triclinic C10H6N2O4S in P-1, triclinic
functional: r2SCAN+rVV10
mean electron mass: 3.00 m_e

orthorhombic Sr5NbN5 in Pbcm, orthorhombic
functional: r2SCAN
mean electron mass: 0.43 m_e

monoclinic Se in Cc, monoclinic
functional: r2SCAN+rVV10
mean electron mass: 1.10 m_e

triclinic C16H10Br2O3 in P-1, triclinic
functional: r2SCAN+rVV10
mean electron mass: 6.20 m_e

monoclinic RbAg(SeO4)2 in C2/m, monoclinic
functional: r2SCAN
mean electron mass: 2.60 m_e

triclinic C3H4BN2Cl3 in P-1, triclinic
functional: r2SCAN+rVV10
mean electron mass: 3.30 m_e

Tl2YP2S7 in C2/c
functional: r2SCAN+rVV10
mean electron mass: 0.99 m_e

Cu(O2)F in Pmn21
functional: r2SCAN
mean electron mass: 1.20 m_e

monoclinic C2H2KN5O2 in P21/c, monoclinic
functional: r2SCAN+rVV10
mean electron mass: 21.00 m_e

C9H12O5 in P-1
functional: r2SCAN+rVV10
mean electron mass: 4.80 m_e

Ag2SnSe3 in Imm2
functional: HSE06 + SOC
mean electron mass: 0.07 m_e

monoclinic Li2Mo(PO4)2 in Cc, monoclinic
functional: r2SCAN+U
mean electron mass: 17.00 m_e

tetragonal CrRhSbO6 in P42nm, tetragonal
functional: r2SCAN+U
mean electron mass: 5.70 m_e

orthorhombic GePH in Cmc21, orthorhombic
functional: r2SCAN+rVV10
mean electron mass: 0.29 m_e

triclinic Sr4(BO3)2(O2) in P-1, triclinic
functional: r2SCAN
mean electron mass: 0.78 m_e

monoclinic CsAlP2TeS6 in C2, monoclinic
functional: r2SCAN+rVV10
mean electron mass: 1.60 m_e

trigonal TlFeTeO6 in P-31c, trigonal
functional: r2SCAN+U
mean electron mass: 0.26 m_e

rhombohedral Li3Ce3NpS8 in R-3m, rhombohedral
functional: r2SCAN
mean electron mass: 6.20 m_e

Ni7(TeO3)6Cl2 in R-3
functional: r2SCAN+U
mean electron mass: 6.20 m_e

tetragonal ordered RbI0.5Br1.5 in P42/nmc, tetragonal
functional: r2SCAN+rVV10
mean electron mass: 0.51 m_e

Na3NbSe4 in P-43m
functional: r2SCAN+rVV10
mean electron mass: 2.90 m_e

monoclinic K2InNpBr8 in P2/m, monoclinic
functional: r2SCAN+rVV10
mean electron mass: 0.85 m_e

tetragonal K3TaO4 in I-42m, tetragonal
functional: r2SCAN
mean electron mass: 0.60 m_e

K4AuHCl2 in P2/m
functional: r2SCAN+rVV10
mean electron mass: 0.57 m_e

tetragonal Mg2ZrS4 in P4122, tetragonal
functional: r2SCAN
mean electron mass: 0.83 m_e

triclinic La3Y13O24 in P1, triclinic
functional: r2SCAN
mean electron mass: 0.65 m_e

orthorhombic Tl2Ca2O5 in Cmc21, orthorhombic
functional: r2SCAN
mean electron mass: 0.36 m_e

monoclinic C2H6Te2 in C2/c, monoclinic
functional: r2SCAN+rVV10
mean electron mass: 0.44 m_e

orthorhombic BaPtH4 in Immm, orthorhombic
functional: r2SCAN
mean electron mass: 0.36 m_e

monoclinic MoO2(TeO3) in P21/c, monoclinic
functional: r2SCAN+rVV10
mean electron mass: 3.00 m_e

LiAl2SbO6 in R3
functional: r2SCAN
mean electron mass: 0.48 m_e

monoclinic La2Mo3O12 in C2/c, monoclinic
functional: r2SCAN
mean electron mass: 5.60 m_e